orthorhombic YbSi [Cmcm] (uniaxial [100] strain of -0.8%) was studied in MACE-MPA-0 (machine-learned potential), where its average volume per atom equals 22.6 Å3/atom.